Simulation summary

At the HSE06 hybrid DFT level, rhombohedral BeCd3Se4 [R3m, No. 160] shows a heat of formation of -0.71 eV atom⁻¹.
According to TM, ScInGaN3 [P3m1] has a heat of formation of -0.66 eV atom⁻¹.
At the r2SCAN meta-GGA level, rhombohedral ZnAlAsS [R3m, No. 160] shows a heat of formation of -0.81 eV atom⁻¹.
At the r2SCAN meta-GGA level, MgTiAuLi [F-43m] shows a heat of formation of -0.34 eV atom⁻¹.
According to DFT-LDA, triclinic AgCuCdSnSe2S2 [P1, No. 1] has a heat of formation of -0.37 eV atom⁻¹.
According to DFT-LDA, monoclinic Sn2Bi2Te2S3 [Cm, No. 8] has a heat of formation of -0.26 eV atom⁻¹.
According to r2SCAN+rVV10, monoclinic Sn2ZrSe5Te [Cm, No. 8] (remark: doubtful: it includes the strain energy of another functional's geometry) has a heat of formation of -0.72 eV atom⁻¹.
At the RPA@r2SCAN level, orthorhombic NiB2 [Pmmn, No. 59] (remark: doubtful: it includes the strain energy of another functional's geometry) shows a heat of formation of 0.11 eV atom⁻¹.
According to r2SCAN+D4, chalcopyrite GaAlP2 has a heat of formation of -0.63 eV atom⁻¹.
At the HSE06 hybrid DFT level, tetragonal Y4MgAg [P4/mmm, No. 123] (remark: doubtful: it includes the strain energy of another functional's geometry) shows a heat of formation of -0.12 eV atom⁻¹.
According to HSE06 hybrid DFT, orthorhombic Zr5In3 [Cmmm, No. 65] has a heat of formation of -0.29 eV atom⁻¹.
According to PET-OMat-S (machine-learned potential), CaYCu2Ge2 [P-3m1] has a heat of formation of -0.59 eV atom⁻¹.
At the DFT (PBEsol) level, rhombohedral AuRhSe2 [R-3m, No. 166] shows a heat of formation of -0.26 eV atom⁻¹.
At the r2SCAN+rVV10 level, TiNiCo4 [F-43m] (remark: doubtful) shows a heat of formation of -0.10 eV atom⁻¹.
According to DFT (PBEsol), trigonal La3TlZn2 [P-3m1, No. 164] has a heat of formation of -0.32 eV atom⁻¹.
According to DFT (PBEsol), tetragonal BaSrAg2Te2F2 [P4mm, No. 99] has a heat of formation of -1.96 eV atom⁻¹.
According to r2SCAN meta-GGA, tetragonal CsRbCaF4 [I4mm, No. 107] has a heat of formation of -3.48 eV atom⁻¹.
At the DFT (PBEsol) level, orthorhombic Ru2B [Pnnm, No. 58] shows a heat of formation of 0.01 eV atom⁻¹.
At the rev-vdW-DF2 level, Mo3N [P6322] shows a heat of formation of -0.29 eV atom⁻¹.
At the PET-OMAD-S (machine-learned potential) level, La3Al [I4/mmm] shows a heat of formation of -0.27 eV atom⁻¹.
At the r2SCAN meta-GGA level, triclinic RbLi2BiBr5Cl [P1, No. 1] shows a heat of formation of -1.59 eV atom⁻¹.
According to rSCAN, tetragonal GaAl2P2Sb [I-4m2, No. 119] has a heat of formation of -0.45 eV atom⁻¹.
At the r2SCAN meta-GGA level, Pt2CuAl [P4/mmm] shows a heat of formation of -0.75 eV atom⁻¹.
At the PET-OMat-S (machine-learned potential) level, rhombohedral HgIn4P4Se [R3m, No. 160] shows a heat of formation of -0.23 eV atom⁻¹.